First-principles data

Task: estimate the r2SCAN+rVV10 result for one CH4 molecule in GeSe<sub>2</sub> (amorphous) (single-cell bottleneck, center-to-nearest-atom distance 2.13 Å in the pristine glass, closest approach 2.56 Å between H and Se) (remark: a learned potential made the glass).
Answer: length of the hop over the barrier 6.4 Å, largest net move of an atom of the glass in the hop over the barrier 0.8 Å, barrier of that single hop from its shallower side (at coarser settings) 0.19 eV and barrier of that single hop from its deeper side (at coarser settings) 1.01 eV

Task: estimate the r2SCAN+rVV10 result for one H2 molecule in Si-rich a-SiN:H with 13 at.% H (Si<sub>52</sub>N<sub>56</sub>H<sub>16</sub> model) (at one cell's bottleneck, in a ring of 9 Si and 5 N atoms, centred 1.3 Å from the nearest atom of the undisturbed glass, closest contact H to H 1.91 Å) (remark: the glass is a bond-switching model).
Answer: length of the hop over the barrier 4.3 Å, largest net move of an atom of the glass in the hop over the barrier 0.7 Å, barrier of that single hop from its shallower side (at coarser settings) 0.78 eV and barrier of that single hop from its deeper side (at coarser settings) 1.07 eV

Task: estimate the r2SCAN+rVV10 result for one triplet O2 molecule in CaMgSi<sub>2</sub>O<sub>6</sub> (amorphous) (at one cell's bottleneck, in a ring of 2 Ca, 4 Si and 6 O atoms, centred 1.47 Å from the nearest atom of the undisturbed glass, closest contact O to O 2.34 Å) (remark: a learned potential made the glass; bonds of the glass change; the search can miss sites where the gas takes an electron or reacts).
Answer: length of the hop over the barrier 1.6 Å, largest net move of an atom of the glass in the hop over the barrier 0.5 Å, barrier of that single hop from its shallower side (at coarser settings) 0.10 eV and barrier of that single hop from its deeper side (at coarser settings) 0.11 eV

Q: What does r2SCAN+rVV10 give for one CO molecule in GeS<sub>2</sub> (amorphous) (at one cell's bottleneck, in a ring of 8 Ge and 8 S atoms, centred 2.48 Å from the nearest atom of the undisturbed glass, closest contact O to S 2.95 Å) (remark: a learned potential made the glass)?
A: The length of the hop over the barrier is 3.2 Å, the largest net move of an atom of the glass in the hop over the barrier is 0.6 Å, the barrier of that single hop from its shallower side (at coarser settings) is 0.04 eV and the barrier of that single hop from its deeper side (at coarser settings) is 0.52 eV.

Task: estimate the r2SCAN+rVV10 result for one H2 molecule in ZrSiO<sub>4</sub> (amorphous) (at one cell's bottleneck, in a ring of 5 Zr, 2 Si and 7 O atoms, centred 1.37 Å from the nearest atom of the undisturbed glass, closest contact H to O 1.92 Å) (remark: a learned potential made the glass; bonds of the glass change).
Answer: length of the hop over the barrier 4.3 Å, largest net move of an atom of the glass in the hop over the barrier 1.1 Å, barrier of that single hop from its shallower side (at coarser settings) 0.29 eV and barrier of that single hop from its deeper side (at coarser settings) 1.08 eV

Task: estimate the r2SCAN+rVV10 result for one Ar atom in SnO<sub>2</sub> (amorphous) (at one cell's bottleneck, in a ring of 5 Sn and 5 O atoms, centred 1.1 Å from the nearest atom of the undisturbed glass, closest contact Ar to O 2.54 Å) (remark: a learned potential made the glass; bonds of the glass change; a lower path may be missing).
Answer: length of the hop over the barrier 3.3 Å, largest net move of an atom of the glass in the hop over the barrier 2.3 Å, barrier of that single hop from its shallower side (at coarser settings) 0.91 eV and barrier of that single hop from its deeper side (at coarser settings) 2.53 eV

Task: estimate the r2SCAN+rVV10 result for one H2 molecule in Y<sub>2</sub>O<sub>3</sub> (amorphous) (at one cell's bottleneck, in a ring of 4 Y and 4 O atoms, centred 1.95 Å from the nearest atom of the undisturbed glass, closest contact H to O 1.77 Å) (remark: a learned potential made the glass; for the intact gas, which may also react with the glass).
Answer: length of the hop over the barrier 6.2 Å, largest net move of an atom of the glass in the hop over the barrier 0.2 Å, barrier of that single hop from its shallower side (at coarser settings) 0.55 eV and barrier of that single hop from its deeper side (at coarser settings) 0.62 eV

Task: estimate the r2SCAN+rVV10 result for one N2 molecule in a-SiO_x with x = 1.75 (simulation cell: Si<sub>40</sub>O<sub>70</sub>) (at one cell's bottleneck, in a ring of 7 Si and 6 O atoms, centred 2.38 Å from the nearest atom of the undisturbed glass, closest contact N to O 2.63 Å) (remark: the glass is a bond-switching model).
Answer: length of the hop over the barrier 6.1 Å, largest net move of an atom of the glass in the hop over the barrier 0.1 Å, barrier of that single hop from its shallower side (at coarser settings) 0.57 eV and barrier of that single hop from its deeper side (at coarser settings) 0.70 eV